DFT results

- bare W(110), reaction ZrCl4 → ZrCl3* + Cl* at a full inhibitor layer of (dimethylamino)trimethylsilane (bound by SiMe3(NMe2) → SiC5H14N* + ½ H2; 2.0 per nm²), 1.48 nm² cell, gas at 10 Pa: transition-state theory on rev-vdW-DF2//r2SCAN+rVV10 (remark: not checked against measurements; a higher saddle may lie on the way; an unconfirmed saddle; the inhibitors move aside, over an unknown barrier; the product can fall back, so it assumes a further step that takes 1 s; with estimated vibrations) log10 of the net rate per site in s⁻¹, ignoring competing reactions (150 °C) 4.2, log10 of the net rate per site in s⁻¹, ignoring competing reactions (250 °C) 3.8, log10 of the net rate per site in s⁻¹, ignoring competing reactions (350 °C) 1.4
- bare Ru(0001), reaction Si(OH)(OtBu)3 → C12H27O4Si* + H* (by O-H scission; Si(OH)(OtBu)3 = tris(tert-butoxy)(hydroxy)silane), 1.01 nm² cell, gas at 10 Pa: transition-state theory on r2SCAN+rVV10 (remark: this method missed its lab check on sticking probabilities; crowded by its periodic images; with estimated vibrations) log10 of the net rate per site in s⁻¹, ignoring competing reactions (150 °C) 4.2, log10 of the net rate per site in s⁻¹, ignoring competing reactions (250 °C) 4.2, log10 of the net rate per site in s⁻¹, ignoring competing reactions (350 °C) 4.1, log10 of the net rate per site in s⁻¹, ignoring competing reactions (450 °C) 4.1
- amorphous Si3N4 with 4.3 NH2 and 4.3 NH per 100 Å² of surface, reaction APTES → SiC9H23NO3* (in which the surface's N-Si bond parts; APTES = (3-aminopropyl)triethoxysilane), 1.16 nm² cell, gas at 10 Pa: transition-state theory on optB88-vdW//r2SCAN+rVV10 (remark: r2SCAN+rVV10 missed its lab check on sticking probabilities; crowded by its periodic images; its edge-sharing tetrahedra may be unusually reactive; one patch of a glass that a learned potential made; other bonds change too; the product can fall back, so it assumes a further step that takes 1 s; the slab has a lower form; with estimated vibrations) log10 of the net rate per site in s⁻¹, ignoring competing reactions (150 °C) -3.9, log10 of the net rate per site in s⁻¹, ignoring competing reactions (250 °C) -3.0, log10 of the net rate per site in s⁻¹, ignoring competing reactions (350 °C) -2.9, log10 of the net rate per site in s⁻¹, ignoring competing reactions (450 °C) -3.9
- Si(100)(2×1) saturated with one OH/H pair per dimer (all OH on one side of the row), reaction OH* + aniline → NHPh* + H2O, 1.18 nm² cell, gas at 10 Pa: transition-state theory on HSE06-D3(BJ)//r2SCAN+rVV10 (remark: r2SCAN+rVV10 missed its lab check on sticking probabilities; with estimated vibrations) log10 of the net rate per site in s⁻¹, ignoring competing reactions (150 °C) -11.1, log10 of the net rate per site in s⁻¹, ignoring competing reactions (250 °C) -9.3, log10 of the net rate per site in s⁻¹, ignoring competing reactions (350 °C) -8.1, log10 of the net rate per site in s⁻¹, ignoring competing reactions (450 °C) -7.2
- amorphous Al2O3 film surface with an areal OH density of 7.2/nm², reaction O-H* + HfCl4 → O-HfCl3* + HCl at a full inhibitor layer of (dimethylamino)trimethylsilane (bound by SiMe3(NMe2) + H* → SiC3H9* + C2H7N; 2.7 per nm²), 1.11 nm² cell, gas at 10 Pa: transition-state theory on r2SCAN+rVV10 (remark: not checked against measurements; one patch of a glass that a learned potential made; the slab has a lower form; with estimated vibrations) log10 of the net rate per site in s⁻¹, ignoring competing reactions (150 °C) -0.8, log10 of the net rate per site in s⁻¹, ignoring competing reactions (250 °C) -0.9, log10 of the net rate per site in s⁻¹, ignoring competing reactions (350 °C) -1.0
- pristine TiN(100), reaction Mo(NtBu)2(NMe2)2 → Mo(NtBu)2(NMe2)* + NMe2* (Mo(NtBu)2(NMe2)2 = bis(tert-butylimido)bis(dimethylamido)molybdenum) at a full inhibitor layer of aniline (bound by aniline → C6H6N* + ½ H2; 4.5 per nm²), 1.78 nm² cell, gas at 10 Pa: transition-state theory on r2SCAN+rVV10 (remark: not checked against measurements; from a constrained structure, not a true saddle; its electronic state is in doubt; the final products' energy is unknown; with estimated vibrations) log10 of the net rate per site in s⁻¹, ignoring competing reactions (150 °C) -64.6, log10 of the net rate per site in s⁻¹, ignoring competing reactions (250 °C) -53.7, log10 of the net rate per site in s⁻¹, ignoring competing reactions (350 °C) -46.2
- amorphous HfO2 with 6.7 OH per nm², reaction CH3S* + H* → MeSH at a full inhibitor layer of methanethiol (bound by MeSH + OH* → CH3S* + H2O; 3.3 per nm²), 1.19 nm² cell: transition-state theory on r2SCAN+rVV10 (remark: this method missed its lab check on layers' densities and losses; an unconfirmed saddle; one patch of a glass that a learned potential made; with estimated vibrations) log10 of the net rate per site in s⁻¹, ignoring competing reactions (150 °C) -7.4, log10 of the net rate per site in s⁻¹, ignoring competing reactions (250 °C) -2.7, log10 of the net rate per site in s⁻¹, ignoring competing reactions (350 °C) 0.4, log10 of the net rate per site in s⁻¹, ignoring competing reactions (450 °C) 2.7
- native oxide of molybdenum, modeled as amorphous MoO3 with 4.1 OH per nm², reaction O-H* + MoO2Cl2 → O-MoO2Cl* + HCl at a full inhibitor layer of 3-hexyne (bound by hexyne + H* → C6H11*; 2.7 per nm²), 1.46 nm² cell, gas at 10 Pa: transition-state theory on r2SCAN+rVV10 (remark: not checked against measurements; from a constrained structure, not a true saddle; one patch of a glass that a learned potential made; the products lie above the transition state; the separated products may be too high; with estimated vibrations) log10 of the net rate per site in s⁻¹, ignoring competing reactions (250 °C) -2.6, log10 of the net rate per site in s⁻¹, ignoring competing reactions (400 °C) -2.2, log10 of the net rate per site in s⁻¹, ignoring competing reactions (550 °C) -1.9